Computed values

1. surface step SiH₃CH₃* → CH₃* + SiH₃* on Si-terminated tetragonal MoSi₂(112) with a preadsorbed O coverage of 12.1 nm⁻², 1.24 nm² cell: RPBE//rev-vdW-DF2 (remark: the surface itself rearranges; the layer rearranges into a higher form than its reference, and a lower one may exist; the layer has a lower arrangement that the search missed; may include a further rebuilding of the surface; only an estimate, as no saddle converged) E_a,rev (from separately adsorbed products) 2.02 eV
2. tellurantimony (Sb₂Te₃), Be atom occupying a Sb lattice site: r2SCAN+rVV10 with HSE06 band edges + a hydrogenic model with r2SCAN's band mass (remark: an unsure finite-size correction; spin-orbit coupling matters here, and is left out; this method missed its lab check) acceptor ionization energy (0/-1) 0.00 eV, (0/-1) defect level below the bottom of the conduction band 0.43 eV
3. cubic HfN (hafnium nitride) in Fm-3m, cubic, Ga atom occupying a Hf lattice site: optB86b-vdW on r2SCAN geometries (remark: not checked against measurements) solution energy of Ga relative to bulk Ga and bulk Hf 4.37 eV
4. amorphous 3:1:1 indium-gallium-zinc oxide, Ga atom (bonded to 4 O at 1.83 to 1.91 Å), defect-free, quenched sample 5: r2SCAN with semicore states (remark: such values missed their lab check; a learned potential made the glass) ⁷¹Ga quadrupole coupling constant (C_Q) -19.4 MHz
5. clean Cu(111), surface Cu atom (bonded to 9 Cu, and to C of the adsorbate; 0.1 Å above the adsorbate-free surface's top heavy atom; one of 3 alike) beside the adsorbed product of the step Pt(MeCp)Me3 → Pt(MeCp)Me2* + Me*, coverage 1.14 per nm²: r2SCAN on r2SCAN+rVV10 geometries (remark: the product may have lower forms) ground-state partial charge on Cu from Bader analysis 0.11 e, final-state Bader charge of Cu, including the core-hole charge 0.61 e, difference between the highest and lowest initial-state Cu 2p3/2 shifts of like atoms 0.06 eV
6. non-crystalline Ga₂O₃, interstitial H (charge 0; as unbonded H; nearest metals Ga at 2.4 Å, Ga at 2.4 Å, Ga at 2.5 Å, Ga at 2.7 Å and Ga at 3.0 Å): HSE06 hybrid DFT (remark: not checked against measurements; a learned potential made the glass) ΔE vs. mean of neighbouring charge states (positive if this form is never stable, hydride at -1 only) 1.94 eV
7. amorphous indium gallium oxide with an atomic In:Ga ratio of 2:1, O atom (bonded to 1 In and 2 Ga; 1.82 Å from the defect) at interstitial H (charge +1; as a hydroxyl; nearest metals Ga at 2.4 Å, In at 2.6 Å, Ga at 2.8 Å, Ga at 2.9 Å and In at 3.0 Å): HSE06 on r2SCAN geometries (remark: such values missed their lab check; a learned potential made the glass) ¹⁷O C_Q 5.18 MHz
8. wurtzite Al0.75Sc0.25N with O on 6.25% of the anion sites and compensating vacancies on 2.08% of the cation sites, (0001) film at +2% biaxial strain, one quasi-random Al35Sc12N45O3 cell, uniform polarization reversal through the layered hexagonal structure: DFT-LDA P_s along c (ΔP/2) 99.2 μC/cm2
9. amorphous gallium zinc oxide with an atomic Ga:Zn ratio of 5:1, Ga atom (bonded to 4 O; 3.61 Å from the defect) at interstitial H (charge -1; as H on metal; nearest metals Zn at 1.6 Å, Ga at 1.7 Å, Ga at 3.0 Å, Ga at 3.1 Å and Ga at 3.6 Å): LAK on r2SCAN geometries (remark: such values missed their lab check; a learned potential made the glass; usually not the lowest form at this charge) ⁷¹Ga quadrupole coupling constant (C_Q) -25.3 MHz
10. amorphous In-Zn oxide (In:Zn = 1:1), O atom (bonded to 3 In and 1 Zn; to 2 In and 1 Zn without the defect; 3.60 Å from the defect) at an O vacancy with one H 2.3 Å away (charge -1; as H on metal; the missing O was bonded to 1 In and 3 Zn; the metals nearest to the vacant site are In at 1.9 Å, Zn at 2.0 Å, Zn at 2.2 Å, Zn at 2.2 Å and In at 3.0 Å): r2SCAN meta-GGA (remark: not checked against measurements; a learned potential made the glass; it may ionize in a larger cell; metals trap two of the electrons, and in HSE06 such forms are almost never as stable as charge +1; without the cell's charged background, about 0.2 eV higher per unit of positive charge; with the core hole its sign may differ) initial-state O 1s core-level binding energy shift relative to the O average in the defect-free film 0.27 eV, initial-state O 1s core-level binding energy shift relative to the same atom in the defect-free structure 0.20 eV
11. wurtzite AlN in P6₃mc, hexagonal, Ca–Ga defect pair (Ca_Al–Ga_Al), charge +1, spin 1, about C1 symmetry, nucleus: Ca with 5 N at 2.16 to 2.86 Å, part of the defect, 2.22 Å from the atom with the most spin: PBEsol on HSE06 geometries (remark: the isotropic part lacks core polarization) isotropic ⁴³Ca hyperfine coupling a 4.66 MHz, anisotropic ⁴³Ca hyperfine constant b (A∥ = a + 2b) 3.39 MHz
12. MoS₂ (molybdenum sulfide), struck Mo lattice atom, 2H polytype, bonded to 6 S, 150-atom cell at 0 K, at r2SCAN+rVV10's lattice, kicked along [0.69 0.31 -1 -0.51], 31° from pointing at a bonded neighbour, on a line that passes 1.2 Å from the S atom 2.1 Å ahead, one trajectory after a recoil of 22.6 eV: RPBE on r2SCAN geometries (remark: not checked against measurements) trajectory's peak potential energy above that of the defect-free crystal 16.91 eV
13. 5-layer stack of BN in Ab Bc Ca Bc Ca stacking, sites lettered from the bottom, anions in capitals: rev-vdW-DF2 (remark: not checked against measurements; this method probably binds layers somewhat too strongly) layer-layer binding energy per vdW interface 21.32 meV Å⁻²
14. hydroxylated α-Al2O3(0001), with 15.3 bridging OH per nm², then modified (added HF: 0.7 per nm²), recoil ejection of F from the surface, kick along the outward normal to the F atom, which has 2 F-Al bonds to the surface and lies 3.22 Å below the highest atom, 1.37 nm² cell at 0 K: r2SCAN meta-GGA (remark: not checked against measurements) neutral F removal energy at frozen geometry 7.75 eV
15. amorphous gallium zinc oxide with an atomic Ga:Zn ratio of 1:2, Ga atom (with a share of the trapped electrons; neighbours O at 1.90, 1.93, 2.16 and 2.19 Å; nearest metal Zn at 2.78 Å; 1.78 Å from the defect) at an O vacancy with one H 2.4 Å away (charge -1; as H on metal; the missing O was bonded to 1 Ga and 3 Zn; the metals nearest to the vacant site are Zn at 1.6 Å, Ga at 1.8 Å, Zn at 2.0 Å, Zn at 2.5 Å and Zn at 3.5 Å): r2SCAN ΔSCF (remark: not checked against measurements; a learned potential made the glass; metals trap two of the electrons, and in HSE06 such forms are almost never as stable as charge +1; without the cell's charged background, about 0.2 eV higher per unit of positive charge) Ga 2p core-level shift (CLS) from the mean Ga binding energy in the pristine film -0.24 eV
16. CH₃NC(CH₃)NCH₂* → CH₃NC(CH₃)N* + CH₂* on the Sc/Si-terminated ScSi(010) surface (lattice parameters c < a < b): RPBE//rev-vdW-DF2 (remark: not checked against measurements) energy change of the surface reaction, each species adsorbed on its own -0.13 eV
17. V_Si near the SiO₂/Si₀.₇₅Ge₀.₂₅(110) interface (Si₀.₇₅Ge₀.₂₅ pseudomorphic to Si), 8.7 Å into the Si0.75Ge0.25 from interface 1, at a site bonded to 3 Ge + 1 Si: HSE06 hybrid DFT (remark: one site in one model) net magnetic moment (spin only) in charge state 0 0.00 Bohr magnetons, smallest Si-Ge spacing across the vacancy for defect charge 0 2.85 Å
18. SiClCH₂CHCH₂* → CH₂CHCH₂* + SiCl* on Co/Si-terminated CoSi₂(110): rev-vdW-DF2 (remark: this method missed its lab check; the surface itself rearranges) E_a from the adsorbed reactant 1.10 eV
19. cristobalite-like GeSe₂ in I-42d, tetragonal, Te atom occupying a Se lattice site: r2SCAN+rVV10 number of unpaired electrons per defect of charge +1 1, number of unpaired electrons per defect of charge 0 0.0, number of unpaired electrons per defect of charge -2 0.0
20. arsenic at the Σ3 (110) twist boundary in body-centered cubic molybdenum, substituting on the most compressed Mo site, one solute atom per 0.84 nm²: r2SCAN meta-GGA (remark: this method missed its lab check) E_seg relative to a substitutional site in bulk Mo (negative if bound) 0.06 eV
21. AlH3(N(CH3)3) adsorbed on Al-terminated RuAl(100) precovered with 1.9 dmbd per nm², 1.61 nm² cell, dmbd: 2,3-dimethylbutadiene: optB88-vdW//rev-vdW-DF2 (remark: the same calculation in rev-vdW-DF2 missed its lab check on clean surfaces) adsorption energy ΔE_ads (exothermic negative) -2.12 eV
22. amorphous In-Ga-Zn oxide (In:Ga:Zn = 10:1:1), In atom (bonded to 5 O; to 6 O without the defect; 2.81 Å from the defect) at an O vacancy holding two H (charge +2; as one H on metal and a hydroxyl; the missing O was bonded to 3 In and 1 Ga; nearest metals Ga at 1.8 Å, In at 2.2 Å, In at 2.5 Å, In at 2.8 Å and In at 3.6 Å): r2SCAN meta-GGA (remark: such values missed their lab check, which had only other elements; a learned potential made the glass; includes a lasting rearrangement of the glass) ¹¹⁵In quadrupolar coupling constant C_Q 264 MHz, η (EFG) 0.65
23. hydrogenated amorphous silicon, with 10% H (modelled as H12Si108), reaction Si-H + NH3 → Si-NH2 + H2 of one molecule with one Si-H bond, at one 1.5 Å bond picked as typical, with the attacked Si bonded to H at 1.50, Si at 2.33, Si at 2.35 and Si at 2.48 Å, and the leaving H to 1 Si: PBE0-D3(BJ) on r2SCAN+rVV10 geometries (remark: not checked against measurements; a learned potential made the glass; other bonds change too; some cells of the glass have a lower form; the molecule is no longer intact at the start) initial-state energy (molecule next to the bond) referenced to the free gas and the bare glass 0.45 eV
24. β-Si₃N₄, Al–C defect pair (Al_Si–C_Si), net spin 1 μB at charge 0 and 0 μB at charge -1, in a metastable form at charge -1: DD-r2SCAN (remark: such barriers missed their lab check, and real ones can be far lower) Marcus barrier for hole capture in charge state -1 0.45 eV
25. antipolar o-Hf₀.₅Zr₀.₅O₂ (Pbca) with 6.25% Gd cation substitution compensated by 1.56% vacancies on the O sublattice, clamped to the polar phase's (001) plane at +2% biaxial strain, in its own lowest orientation, one quasi-random Hf15Zr15Gd2O63 cell: r2SCAN meta-GGA (remark: not checked against measurements) energy above the polar Pca2_1 film -15.1 meV per formula unit
26. reaction Zr(CH3O)(MeCp)2(CH3)* + H* → Zr(MeCp)2(CH3)* + CH3OH* on Si-terminated ZrSi2(021) (axes c < a < b): harmonic transition-state theory on optB88-vdW//rev-vdW-DF2 (remark: the same calculation in rev-vdW-DF2 missed its lab check on barriers; only an estimate, as no saddle converged) common logarithm of the rate constant of the forward reaction in s⁻¹ per site, at 200 °C and unit coverages -10.6, common logarithm of the rate constant of the forward reaction in s⁻¹ per site, at 300 °C and unit coverages -6.5, common logarithm of the rate constant of the forward reaction in s⁻¹ per site, at 400 °C and unit coverages -3.6, common logarithm of the rate constant of the back reaction in s⁻¹ per site, at 300 °C and unit coverages 3.7
27. one adsorbed Zr atom on an Pd(111) substrate: r2SCAN+rVV10 (remark: this method missed its lab check on barriers; the program warned about an electronic state; the slab's magnetism may be an artefact) adatom migration barrier for hopping in the most favourable direction 0.120 eV
28. anatase TiO2 in I41/amd, Ni on Ti's site, net spin 0 μB at charge 0 and 1 μB at charge -1: DD-r2SCAN (remark: the same atoms are lower as another defect) acceptor ionization energy (0/-1) 1.24 eV, (0/-1) defect level below the bottom of the conduction band 2.74 eV
29. gaseous RhF(NH2), name: amidofluororhodium: G0W0@ωB97X-D3(BJ)//ωB97X-D3(BJ) (remark: not checked against measurements; a ground state's spin is unsure) vertical ionization energy from occupied level 13 (counted from the HOMO, degenerate levels as one) 16.1 eV, vertical ionization energy from occupied level 14 (counted from the HOMO, degenerate levels as one) 16.9 eV, vertical ionization energy from occupied level 15 (counted from the HOMO, degenerate levels as one) 17.2 eV, vertical ionization energy from occupied level 16 (counted from the HOMO, degenerate levels as one) 26.3 eV, vertical ionization energy from occupied level 17 (counted from the HOMO, degenerate levels as one) 27.0 eV, vertical ionization energy from occupied level 18 (counted from the HOMO, degenerate levels as one) 34.2 eV
30. Ni(CH₂CHCH₂)₂* → Ni(CH₂CHCH₂)(CH₂CHCH)* + H* step on Ni-terminated δ-Ni₂Si(100), indexed with b < a < c, at an I precoverage of 4.8 nm⁻², 1.05 nm² cell: harmonic transition-state theory on r2SCAN+rVV10//rev-vdW-DF2 (remark: the same calculation in rev-vdW-DF2 missed its lab check on clean surfaces' barriers; close to its periodic image, so may depend on the cell's size; may be too fast, as any rise to the separated fragments isn't counted) log₁₀ of the forward rate constant k_f (s⁻¹) at 200 °C 6.0, log₁₀ of the forward rate constant k_f (s⁻¹) at 300 °C 7.1, log₁₀ of the forward rate constant k_f (s⁻¹) at 400 °C 7.8
31. amorphous In-Ga-Zn oxide (In:Ga:Zn = 1:3:2), Ga atom (bonded to 4 O; 3.66 Å from the defect) at an O vacancy with one H 2.2 Å away (charge -1; as H on metal; the missing O was bonded to 3 Ga; the metals nearest to the vacant site are Ga at 1.6 Å, Ga at 1.6 Å, Ga at 2.5 Å, Ga at 3.2 Å and Ga at 3.3 Å): r2SCAN meta-GGA (remark: such values missed their lab check; a learned potential made the glass; metals trap two of the electrons, and in HSE06 such forms are almost never as stable as charge +1) ⁷¹Ga quadrupole coupling constant (C_Q) 28.0 MHz, η (EFG) 0.56
32. Si-I, B–Cr defect pair (B_Si–Crᵢ), net spin 4 μB at charge +1 and 5 μB at charge 0: DD-r2SCAN + one-dimensional multiphonon theory with HSE06 coupling (remark: from an extrapolated curve; such values missed their lab check badly, and real capture can be far faster) hole trapping cross-section at 300 K, direct multiphonon mechanism, trap charge 0 before capture 5.6e-15 cm²